Simulation summary

We ran MACE-MPA-0+D3(BJ) (machine-learned potential) on zinc-blende AlAs in F-43m, No. 216 ((111) biaxial strain, ε = +1%) and found that its strain energy Es is 2.416 meV atom⁻¹ and its average of the two in-plane principal stresses (tension taken as positive) is 1.686 GPa.
When AlSiCN in P3m1 (-1.2% biaxial strain in the (0001) plane) is calculated with PBEsol, the strain energy Es is 5.170 meV atom⁻¹ and the average of the two in-plane principal stresses (tension taken as positive) is -6.652 GPa.
When NiSnO3 in R-3, No. 148 (-2.25% strain along the [11-20] axis, no transverse cell relaxation) is calculated with PET-OMat-S (machine-learned potential), the strain energy Es is 5.351 meV atom⁻¹ and the σ_uniaxial (tensile > 0) is -6.673 GPa.
We ran PET-OMat-S (machine-learned potential) on C54 TiSi2 (+2.4% strain along the [001] axis, no transverse cell relaxation) and found that its strain energy Es is 8.792 meV atom⁻¹ and its σ_uniaxial (tensile > 0) is 7.867 GPa.